First-principles data

Compound & System & Method & Remark & Result \\
\hline
hydrogen interstitial (H_i) in amorphous In-Zn oxide with In:Zn = 1:3 & 153-atom cell, configuration 6, Fermi energy at the conduction band edge, ½H$_2$ reference & HSE06 (relaxed in HSE06) & a learned potential made the glass; not checked against measurements & formation energy of the charge -1 defect at its most stable site as an OH group with two electrons trapped alongside 0.72 eV \\
H interstitial in 3:1:2 (In:Si:Zn) amorphous In-Si-Zn oxide & 145-atom cell, configuration 3, Fermi energy at the conduction band edge, ½H$_2$ reference & HISS & a learned potential made the glass; not checked against measurements & formation energy of the most favorable site in the +1 charge state -0.61 eV; minimum E$_{form}$ over sites (q = -1, non-hydride structures omitted at q = -1) -0.28 eV; formation energy of the charge -1 defect at its most stable site as an OH group with two electrons trapped alongside -0.67 eV \\
H interstitial in 4:1:1 (In:Sn:Zn) amorphous In-Sn-Zn oxide & 150-atom cell, configuration 5, Fermi energy at the conduction band edge, ½H$_2$ reference & HSE06 hybrid DFT & a learned potential made the glass; not checked against measurements; includes a lasting rearrangement of the glass & formation energy of the charge -1 defect at its most stable site as an OH group with two electrons trapped alongside 0.19 eV \\
interstitial H in amorphous In-Mg oxide (In:Mg = 5:1) & 145-atom sample no. 3, Fermi level at the conduction band minimum, against ½H2 & HISS & a learned potential made the glass; not checked against measurements; includes a lasting rearrangement of the glass & formation energy of the charge -1 defect at its most stable site as an OH group with two electrons trapped alongside 0.36 eV \\